Simulation summary

* HfZr2Ni4Ge4 in No. 71: DFT (r2SCAN) electrons per atom (filled shells, Hf 5d) 3.2, band centre from the Fermi level (filled shells, Hf 5d) -2.79 eV, electrons per atom (filled shells, Zr 4d) 3.1, band centre from the Fermi level (filled shells, Zr 4d) -2.88 eV, electrons per atom (filled shells, Ni 3d) 8.9, band centre from the Fermi level (filled shells, Ni 3d) -2.29 eV
* CaMgAu in No. 62: DFT (r2SCAN) electrons per atom (filled shells, Au 5d) 9.8, band centre from the Fermi level (filled shells, Au 5d) -4.96 eV
* Y2Cu4InGa3 in No. 115: DFT (r2SCAN) electrons per atom (filled shells, In 5p) 2.4, band centre from the Fermi level (filled shells, In 5p) -3.24 eV, electrons per atom (filled shells, Ga 4s) 1.2, band centre from the Fermi level (filled shells, Ga 4s) -6.65 eV, electrons per atom (filled shells, Ga 4p) 2.6, band centre from the Fermi level (filled shells, Ga 4p) -2.69 eV
* Y2CoNiC in No. 123: DFT (r2SCAN) electrons per atom (filled shells, Y 4d) 2.1, band centre from the Fermi level (filled shells, Y 4d) -2.22 eV, electrons per atom (filled shells, Co 3d) 7.7, band centre from the Fermi level (filled shells, Co 3d) -2.29 eV, electrons per atom (filled shells, Ni 3d) 8.9, band centre from the Fermi level (filled shells, Ni 3d) -1.33 eV
* Ho2NiSn6 in No. 65: DFT (r2SCAN) electrons per atom (filled shells, Sn 5p) 2.7, band centre from the Fermi level (filled shells, Sn 5p) -3.09 eV
* Ba5P in No. 12: DFT (r2SCAN) electrons per atom (filled shells, Ba 5p) 6.0, band centre from the Fermi level (filled shells, Ba 5p) -14.79 eV, electrons per atom (filled shells, P 3p) 5.0, band centre from the Fermi level (filled shells, P 3p) -2.39 eV
* Ti4InAl in No. 12: DFT (r2SCAN) electrons per atom (filled shells, Ti 3d) 2.9, band centre from the Fermi level (filled shells, Ti 3d) -1.15 eV, electrons per atom (filled shells, In 5s) 1.1, band centre from the Fermi level (filled shells, In 5s) -6.31 eV, electrons per atom (filled shells, In 5p) 2.6, band centre from the Fermi level (filled shells, In 5p) -2.75 eV
* RbCd3V3O11 in No. 14: DFT (r2SCAN) electrons per atom (filled shells, O 2p) 4.9, band centre from the valence band top (filled shells, O 2p) -2.01 eV
* C12H17Cl2NO4 in No. 2: r2SCAN+rVV10 electrons per atom (filled shells, C 2p) 2.7, band centre from the valence band top (filled shells, C 2p) -5.53 eV, electrons per atom (filled shells, H 1s) 0.7, band centre from the valence band top (filled shells, H 1s) -5.70 eV, electrons per atom (filled shells, O 2p) 4.6, band centre from the valence band top (filled shells, O 2p) -4.25 eV
* Ir2ZnAl8 in No. 12: DFT (r2SCAN) electrons per atom (filled shells, Ir 5d) 8.2, band centre from the Fermi level (filled shells, Ir 5d) -3.49 eV, electrons per atom (filled shells, Zn 3d) 9.9, band centre from the Fermi level (filled shells, Zn 3d) -7.89 eV, electrons per atom (filled shells, Al 3p) 2.2, band centre from the Fermi level (filled shells, Al 3p) -4.21 eV
* SrGeIrO6 in No. 163: DFT (r2SCAN) electrons per atom (filled shells, Ge 4s) 0.6, band centre from the valence band top (filled shells, Ge 4s) -7.51 eV, electrons per atom (filled shells, Ge 4p) 0.9, band centre from the valence band top (filled shells, Ge 4p) -4.99 eV, electrons per atom (filled shells, Ir 5d) 6.0, band centre from the valence band top (filled shells, Ir 5d) -4.78 eV
* Ba2NdRuO6 in Fm-3m: DFT (r2SCAN) electrons per atom (filled shells, Ba 5p) 5.9, band centre from the valence band top (filled shells, Ba 5p) -11.73 eV, electrons per atom (filled shells, Nd 5d) 1.5, band centre from the valence band top (filled shells, Nd 5d) -3.12 eV, electrons per atom (filled shells, Ru 4d) 5.5, band centre from the valence band top (filled shells, Ru 4d) -4.16 eV
* Mg3IrAg2 in No. 65: DFT (r2SCAN) electrons per atom (filled shells, Ir 5d) 8.7, band centre from the Fermi level (filled shells, Ir 5d) -2.27 eV, electrons per atom (filled shells, Ag 4d) 9.9, band centre from the Fermi level (filled shells, Ag 4d) -5.45 eV
* Sr2I3Cl in No. 12: r2SCAN+rVV10 electrons per atom (filled shells, I 5p) 5.7, band centre from the valence band top (filled shells, I 5p) -1.14 eV, electrons per atom (filled shells, Cl 3p) 5.8, band centre from the valence band top (filled shells, Cl 3p) -3.09 eV
* CsIClF in No. 160: r2SCAN+rVV10 electrons per atom (filled shells, F 2p) 5.6, band centre from the valence band top (filled shells, F 2p) -3.46 eV
* Ti2Ta4C3As3 in No. 15: DFT (r2SCAN) electrons per atom (filled shells, Ti 3d) 2.9, band centre from the Fermi level (filled shells, Ti 3d) -3.02 eV, electrons per atom (filled shells, Ta 5d) 3.9, electrons per atom (filled shells, C 2p) 3.3, band centre from the Fermi level (filled shells, C 2p) -4.69 eV, electrons per atom (filled shells, As 4s) 1.5
* LaVFe11 in No. 44: DFT (r2SCAN) electrons per atom (filled shells, La 5d) 2.7, band centre from the Fermi level (filled shells, La 5d) -2.46 eV, electrons per atom (filled shells, La 4f) 0.2, band centre from the Fermi level (filled shells, La 4f) -1.53 eV, electrons per atom (filled shells, V 3d) 3.9, band centre from the Fermi level (filled shells, V 3d) -2.24 eV
* Pt12InSn3 in No. 123: DFT (r2SCAN) electrons per atom (filled shells, Pt 5d) 9.0, band centre from the Fermi level (filled shells, Pt 5d) -3.35 eV, electrons per atom (filled shells, In 5s) 1.2, band centre from the Fermi level (filled shells, In 5s) -6.31 eV, electrons per atom (filled shells, In 5p) 2.0, band centre from the Fermi level (filled shells, In 5p) -4.82 eV
* Li2SrNb2O7 in No. 139: DFT (r2SCAN) electrons per atom (filled shells, Nb 4d) 2.5, band centre from the valence band top (filled shells, Nb 4d) -3.82 eV, electrons per atom (filled shells, O 2p) 5.0, band centre from the valence band top (filled shells, O 2p) -2.26 eV
* Al4GeO8 in No. 12: DFT (r2SCAN) electrons per atom (filled shells, Al 3p) 0.7, band centre from the valence band top (filled shells, Al 3p) -4.03 eV, electrons per atom (filled shells, Ge 4s) 0.6, band centre from the valence band top (filled shells, Ge 4s) -7.86 eV, electrons per atom (filled shells, Ge 4p) 1.0, band centre from the valence band top (filled shells, Ge 4p) -4.69 eV
* LaAuZn2Al in No. 44: DFT (r2SCAN) electrons per atom (filled shells, Zn 3d) 9.9, band centre from the Fermi level (filled shells, Zn 3d) -7.34 eV, electrons per atom (filled shells, Al 3p) 2.8, band centre from the Fermi level (filled shells, Al 3p) -2.69 eV
* ScCrCl6 in No. 5: r2SCAN+U+rVV10 electrons per atom (filled shells, Sc 3d) 1.5, electrons per atom (filled shells, Cr 3d) 4.5, band centre from the valence band top (filled shells, Cr 3d) -2.02 eV, electrons per atom (filled shells, Cl 3p) 5.4, band centre from the valence band top (filled shells, Cl 3p) -1.89 eV
* C13H13CuKN2O3S in P-1: r2SCAN+rVV10 electrons per atom (filled shells, K 3p) 6.0, band centre from the valence band top (filled shells, K 3p) -12.47 eV, electrons per atom (filled shells, Cu 3d) 9.3, band centre from the valence band top (filled shells, Cu 3d) -2.45 eV, electrons per atom (filled shells, C 2p) 2.7, band centre from the valence band top (filled shells, C 2p) -5.19 eV
* AuGeAs2 in I-42d: DFT (r2SCAN) electrons per atom (filled shells, Au 5d) 9.5, band centre from the Fermi level (filled shells, Au 5d) -4.64 eV, electrons per atom (filled shells, Ge 4s) 1.4, band centre from the Fermi level (filled shells, Ge 4s) -9.28 eV, electrons per atom (filled shells, Ge 4p) 2.4, electrons per atom (filled shells, As 4s) 1.7